When CB electrons in PtGeSeS2 (C2/m) is calculated with r²SCAN+SOC, the peak relaxation-time-normalized power factor at room temperature with S at least 100 μV K⁻¹ in absolute value is 2.6 ×10¹⁰ W/(m K² s) and the peak relaxation-time-normalized power factor at 600 K with S at least 100 μV K⁻¹ in absolute value is 8.1 ×10¹⁰ W/(m K² s).
We ran HSE06+SOC on CB electrons in MoIn6O12 (R-3) and found that its maximum power factor divided by relaxation time at room temperature is 11 ×10¹⁰ W/(m K² s), its maximum power factor divided by relaxation time at 600 K is 12 ×10¹⁰ W/(m K² s) and its maximum power factor divided by relaxation time at 900 K is 12 ×10¹⁰ W/(m K² s).
We ran HSE06 on electrons in SrErCuS3 (Cmcm) and found that its maximum power factor divided by relaxation time at room temperature is 3.5 ×10¹⁰ W/(m K² s), its maximum power factor divided by relaxation time at 600 K is 10 ×10¹⁰ W/(m K² s) and its maximum power factor divided by relaxation time at 900 K is 18 ×10¹⁰ W/(m K² s).
When CB electrons in Bi2Te2O7 (C2/m) is calculated with r²SCAN+SOC, the maximum power factor divided by relaxation time at room temperature is 15 ×10¹⁰ W/(m K² s), the maximum power factor divided by relaxation time at 600 K is 33 ×10¹⁰ W/(m K² s) and the maximum power factor divided by relaxation time at 900 K is 45 ×10¹⁰ W/(m K² s).
We ran HSE06+SOC on CB electrons in BaBiO4B (Pnma) and found that its maximum power factor divided by relaxation time at room temperature is 19 ×10¹⁰ W/(m K² s), its maximum power factor divided by relaxation time at 600 K is 37 ×10¹⁰ W/(m K² s) and its maximum power factor divided by relaxation time at 900 K is 48 ×10¹⁰ W/(m K² s).
When holes in ScAlTeO6 (P-31c) is calculated with r²SCAN+SOC, the maximum power factor divided by relaxation time at room temperature is 29 ×10¹⁰ W/(m K² s), the maximum power factor divided by relaxation time at 600 K is 40 ×10¹⁰ W/(m K² s) and the maximum power factor divided by relaxation time at 900 K is 42 ×10¹⁰ W/(m K² s).
When electrons in Sr3GeN3 (R-3) is calculated with HSE06+SOC, the maximum power factor divided by relaxation time at room temperature is 4.1 ×10¹⁰ W/(m K² s), the maximum power factor divided by relaxation time at 600 K is 11 ×10¹⁰ W/(m K² s) and the maximum power factor divided by relaxation time at 900 K is 17 ×10¹⁰ W/(m K² s).
When hole carriers in ordered Mg2Sn0.5Ge0.5 (R-3m) is calculated with r²SCAN+SOC (remark: The undoped crystal's own electrons and holes change the coefficient by 10 μV/K or more up to 10¹⁹ per cm³ at 300 K, up to 10¹⁹ at 600 K and up to 10²⁰ at 900 K, and the second set's often at heavier doping and lower temperature too. Those values, of which some even have their sign reversed, hang on the gap, and on giving electrons and holes the same relaxation time. r2SCAN usually makes a gap too narrow. HSE06 gives these bands a gap of 0.13 eV), the peak relaxation-time-normalized power factor at room temperature with S at least 100 μV K⁻¹ in absolute value is 5.0 ×10¹⁰ W/(m K² s), the peak relaxation-time-normalized power factor at 600 K with S at least 100 μV K⁻¹ in absolute value is 23 ×10¹⁰ W/(m K² s) and the peak relaxation-time-normalized power factor at 900 K with S at least 100 μV K⁻¹ in absolute value is 46 ×10¹⁰ W/(m K² s).
We ran HSE06+SOC on hole carriers in BaSbO4B (Pnma) and found that its maximum power factor divided by relaxation time at room temperature is 30 ×10¹⁰ W/(m K² s), its maximum power factor divided by relaxation time at 600 K is 42 ×10¹⁰ W/(m K² s) and its maximum power factor divided by relaxation time at 900 K is 47 ×10¹⁰ W/(m K² s).
We ran HSE06+SOC on CB electrons in Sn2CaF6 (P-1) and found that its maximum power factor divided by relaxation time at room temperature is 9.1 ×10¹⁰ W/(m K² s), its maximum power factor divided by relaxation time at 600 K is 23 ×10¹⁰ W/(m K² s) and its maximum power factor divided by relaxation time at 900 K is 34 ×10¹⁰ W/(m K² s).
We ran HSE06+SOC on CB electrons in MgSr2AsP (Cmc2_1) and found that its maximum power factor divided by relaxation time at room temperature is 4.6 ×10¹⁰ W/(m K² s), its maximum power factor divided by relaxation time at 600 K is 16 ×10¹⁰ W/(m K² s) and its maximum power factor divided by relaxation time at 900 K is 31 ×10¹⁰ W/(m K² s).
We ran r²SCAN+SOC on CB electrons in NbCuS3 (Pnma) (remark: The undoped crystal's own electrons and holes change the coefficient by 10 μV/K or more up to 10¹⁹ per cm³ at 600 K and up to 10²⁰ at 900 K, and the second set's often at heavier doping and lower temperature too. Those values, of which some even have their sign reversed, hang on the gap, and on giving electrons and holes the same relaxation time. r2SCAN usually makes a gap too narrow. HSE06 gives these bands a gap of 1.01 eV) and found that its maximum power factor divided by relaxation time at room temperature is 11 ×10¹⁰ W/(m K² s), its maximum power factor divided by relaxation time at 600 K is 23 ×10¹⁰ W/(m K² s) and its maximum power factor divided by relaxation time at 900 K is 33 ×10¹⁰ W/(m K² s).
We ran HSE06 on hole carriers in Ga7Se10 (R32) (remark: The holes are so heavy that they may hop rather than move in bands, which the calculation assumes) and found that its maximum power factor divided by relaxation time at room temperature is 4.6 ×10¹⁰ W/(m K² s), its maximum power factor divided by relaxation time at 600 K is 5.0 ×10¹⁰ W/(m K² s) and its maximum power factor divided by relaxation time at 900 K is 7.0 ×10¹⁰ W/(m K² s).
We ran r²SCAN+SOC on hole carriers in cesium hydroselenate (P2_1/c) (remark: The holes are so heavy that they may hop rather than move in bands, which the calculation assumes) and found that its maximum power factor divided by relaxation time at room temperature is 3.4 ×10¹⁰ W/(m K² s), its maximum power factor divided by relaxation time at 600 K is 3.2 ×10¹⁰ W/(m K² s) and its maximum power factor divided by relaxation time at 900 K is 2.8 ×10¹⁰ W/(m K² s).
We ran r²SCAN+SOC on CB electrons in TiMg2GeN4 (Pmn2_1) and found that its maximum power factor divided by relaxation time at room temperature is 5.5 ×10¹⁰ W/(m K² s), its maximum power factor divided by relaxation time at 600 K is 14 ×10¹⁰ W/(m K² s) and its maximum power factor divided by relaxation time at 900 K is 24 ×10¹⁰ W/(m K² s).
When hole carriers in Sc2Se3O10 (P2_1/c) is calculated with HSE06 (remark: The holes are so heavy that they may hop rather than move in bands, which the calculation assumes), the maximum power factor divided by relaxation time at room temperature is 6.7 ×10¹⁰ W/(m K² s), the maximum power factor divided by relaxation time at 600 K is 7.0 ×10¹⁰ W/(m K² s) and the maximum power factor divided by relaxation time at 900 K is 6.6 ×10¹⁰ W/(m K² s).
We ran HSE06+SOC on hole carriers in MgKSb (P4/nmm) and found that its maximum power factor divided by relaxation time at room temperature is 6.2 ×10¹⁰ W/(m K² s), its maximum power factor divided by relaxation time at 600 K is 15 ×10¹⁰ W/(m K² s) and its maximum power factor divided by relaxation time at 900 K is 27 ×10¹⁰ W/(m K² s).
When electrons in β-PbO (Pbcm) is calculated with HSE06+SOC, the maximum power factor divided by relaxation time at room temperature is 9.7 ×10¹⁰ W/(m K² s), the maximum power factor divided by relaxation time at 600 K is 27 ×10¹⁰ W/(m K² s) and the maximum power factor divided by relaxation time at 900 K is 46 ×10¹⁰ W/(m K² s).
When hole carriers in barium monogermanide (Cmcm) is calculated with r²SCAN+SOC (remark: The undoped crystal's own electrons and holes change the coefficient by 10 μV/K or more up to 10²⁰ per cm³ at 300 K, up to 10²¹ at 600 K and up to 10²¹ at 900 K, and the second set's often at heavier doping and lower temperature too. Those values, of which some even have their sign reversed, hang on the overlap, and on giving electrons and holes the same relaxation time. r2SCAN can close a real gap. HSE06 gives these bands no gap), the maximum power factor divided by relaxation time at room temperature is 0.55 ×10¹⁰ W/(m K² s), the maximum power factor divided by relaxation time at 600 K is 1.5 ×10¹⁰ W/(m K² s) and the maximum power factor divided by relaxation time at 900 K is 1.2 ×10¹⁰ W/(m K² s).
We ran r²SCAN+SOC on electrons in CuAu-ordered CuInS2 (P-4m2) (remark: The undoped crystal's own electrons and holes change the coefficient by 10 μV/K or more up to 10¹⁸ per cm³ at 600 K and up to 10¹⁹ at 900 K, and the second set's often at heavier doping and lower temperature too. Those values hang on the gap, and on giving electrons and holes the same relaxation time. r2SCAN usually makes a gap too narrow. HSE06 gives these bands a gap of 1.12 eV) and found that its maximum power factor divided by relaxation time at room temperature is 1.1 ×10¹⁰ W/(m K² s), its maximum power factor divided by relaxation time at 600 K is 3.1 ×10¹⁰ W/(m K² s) and its maximum power factor divided by relaxation time at 900 K is 6.4 ×10¹⁰ W/(m K² s).
When CB electrons in KDP-type monoammonium arsenate is calculated with HSE06+SOC, the maximum power factor divided by relaxation time at room temperature is 3.0 ×10¹⁰ W/(m K² s), the maximum power factor divided by relaxation time at 600 K is 8.4 ×10¹⁰ W/(m K² s) and the maximum power factor divided by relaxation time at 900 K is 15 ×10¹⁰ W/(m K² s).
We ran r²SCAN+SOC on CB electrons in PdTeI2 (P-1) (remark: The undoped crystal's own electrons and holes change the coefficient by 10 μV/K or more up to 10¹⁸ per cm³ at 300 K, up to 10¹⁹ at 600 K and up to 10²⁰ at 900 K, and the second set's often at heavier doping and lower temperature too. Those values hang on the gap, and on giving electrons and holes the same relaxation time. r2SCAN usually makes a gap too narrow. HSE06 gives these bands a gap of 0.49 eV) and found that its peak relaxation-time-normalized power factor at room temperature with S at least 100 μV K⁻¹ in absolute value is 5.2 ×10¹⁰ W/(m K² s) and its peak relaxation-time-normalized power factor at 600 K with S at least 100 μV K⁻¹ in absolute value is 27 ×10¹⁰ W/(m K² s).
We ran r²SCAN+SOC on electrons in SrSi2B2O8 (Pnma) and found that its maximum power factor divided by relaxation time at room temperature is 3.0 ×10¹⁰ W/(m K² s), its maximum power factor divided by relaxation time at 600 K is 8.2 ×10¹⁰ W/(m K² s) and its maximum power factor divided by relaxation time at 900 K is 15 ×10¹⁰ W/(m K² s).
We ran HSE06+SOC on holes in Pb3Ti2O7 (I4/mmm) and found that its maximum power factor divided by relaxation time at room temperature is 12 ×10¹⁰ W/(m K² s), its maximum power factor divided by relaxation time at 600 K is 23 ×10¹⁰ W/(m K² s) and its maximum power factor divided by relaxation time at 900 K is 36 ×10¹⁰ W/(m K² s).